Calculated properties

r2SCAN+rVV10 predicts that VNb₃Se₈ (R3̄m) has a calculated band gap of 0.00 eV. r2SCAN meta-GGA gives Ga₇Pt₂Y₃ (Cmmm) a plasma frequency of 4.38 eV, a rms Fermi velocity of 6.30 ×10⁵ m/s, a resistivity times mean free path of 17.2 ×10⁻¹⁶ Ω m², a lowest plasma frequency of 2.57 eV, a highest plasma frequency of 5.07 eV and a resistivity times mean free path along best axis of 13.1 ×10⁻¹⁶ Ω m². r2SCAN meta-GGA predicts that Ir₂Ni₅W₂ (P1̄) has a reflectance (450 nm) of 62 %, a reflectance (550 nm) of 60 %, a reflectance (633 nm) of 61 % and a reflectance (650 nm) of 61 %. r2SCAN+rVV10 predicts that K2LaPaTe4 (P2/m) has a net moment of 0.00 μB/atom.